First-principles data

When a V_O defect in the vicinity of the interface between Al2O3 and the As-terminated (001) surface of In0.5Ga0.5As (1.8 Å into the amorphous Al2O3 from interface 1, the upper As-terminated (001) face of In0.5Ga0.5As against Al2O3, total charge 0, reaction: the O vacancy + H2 → 2 H on its cations) is calculated with HSE06 (remark: one path at one site in one model; an end point may not be fully relaxed; not checked against measurements), the E_TS − E_FS is 1.78 eV.
We ran r2SCAN on an O atom (bonded to 2 In, 1 Ga and 1 Zn; to 2 In, 1 Ga and 2 Zn without the defect; 3.42 Å from the defect) at interstitial H (charge -1; as H on metal; nearest metals Zn at 1.6 Å, In at 1.9 Å, Zn at 2.4 Å, Zn at 2.5 Å and Ga at 2.9 Å) in amorphous oxide with a metal composition of In:Ga:Zn = 2:1:3 (remark: not checked against measurements; a learned potential made the glass; usually not the lowest form at this charge; without the cell's charged background, about 0.2 eV higher per unit of positive charge; with the core hole its sign may differ) and found that its O 1s BE shift (initial state only) vs. mean O BE of the defect-free film is -0.15 eV and its defect-induced initial-state shift in the O 1s binding energy of the same atom is -0.36 eV.
We ran harmonic transition-state theory on optB88-vdW//rev-vdW-DF2 on the reaction OH* → H* + O* on Al/Rh-terminated RhAl(110) precovered with 5.9 Al(CH3) per nm² (1.01 nm² cell) (remark: the same calculation in rev-vdW-DF2 missed its lab check on clean surfaces' barriers; the surface itself rearranges; the layer rearranges into a higher form than its reference, and a lower one may exist; only an estimate, as no saddle converged) and found that its log10 k_fwd (s⁻¹) at 200 °C is -4.5, its log10 k_fwd (s⁻¹) at 300 °C is -1.5 and its log10 k_fwd (s⁻¹) at 400 °C is 0.6.
When the reaction SiH2Cl* → SiHCl* + H* (decomposition of an adsorbed fragment; the group's H moves to a surface Ge atom that is two bonds from its site, and its Si atom bonds to a surface Ge atom that is two bonds from its site) at the two atoms of one dimer (Ge-SiH2Cl and Ge-Cl) on otherwise bare Ge(001)-(2×1) strained −3.0% in plane (2.41 nm² cell) is calculated with RPBE//r²SCAN+rVV10 (remark: not checked against measurements; a state with two lone dangling bonds may have a lower, spin-polarized form), the reaction energy, E(products) − E(reactants) is 0.43 eV.
We ran HSE06 on an O vacancy in the near-interface region of SiO2 on polar-face Al0.25Ga0.75N (5.8 Å into the amorphous SiO2 from interface 2, the N face, (000-1), of Al0.25Ga0.75N against SiO2, at a site bonded to 2 Si) (remark: one site in one model) and found that its total spin moment in charge state 0 is 0.00 μ_B and its shortest Si–Si internuclear distance across the vacancy with defect charge q = 0 is 2.45 angstrom.
When an O vacancy (charge 0) in amorphous In-Ga-Zn oxide (In:Ga:Zn = 1:3:2) is calculated with r2SCAN (remark: not checked against measurements; a learned potential made the glass; with the core hole its sign may differ; some sites include a lasting rearrangement of the glass), the mean of 32 per-site averages of the initial-state O 1s XPS binding energy shift for oxygen within 4 Å of the defect, with respect to the same atoms in its absence is 0.01 eV, the lowest of 32 per-site averages of the initial-state O 1s XPS binding energy shift for oxygen within 4 Å of the defect, with respect to the same atoms in its absence is -0.30 eV, the initial-state O 1s core-level shift (CLS) in binding energy, averaged over O within a 4 Å radius of the defect versus the same atoms in the pristine host, highest among 32 defect sites is 0.15 eV and the 1σ scatter of initial-state O 1s core-level binding-energy shifts over 32 sites, each averaged over the O within 4 Å of the defect, with respect to the same atoms in the defect-free structure is 0.09 eV.
We ran ωB97X-D3(BJ) on the transition state of the gas-phase ligand exchange Ir(hfac)(CO)2 + BH3 → IrH(CO)2 + BH2OC(CF3)(CHC(CF3)(O)) (singlet path, step 1 of 2; hfac: hexafluoroacetylacetonate) and found that its imaginary frequency magnitude is 103 cm^-1 and its net charge of the first reactant fragment from Hirshfeld population analysis is 0.27 e.
We ran RPBE//rev-vdW-DF2 on the reaction Mo(CH2CHCH2)Cp(CO)2* + H* → Mo(CH2CHCH2)(CO)2* + CpH* on Mo(321) precovered with 10.8 H per nm² (1.67 nm² cell) (remark: an adsorbate's ring lies on the surface, and has nearly left its metal; the barrier may be too high, as the path starts above the reactants' lowest state; a lower path, on which other bonds change too, may exist; the barrier may be too low, as DFT didn't follow the whole path; DFT didn't follow the whole path) and found that its E_act vs. separately adsorbed reactants is 1.39 eV.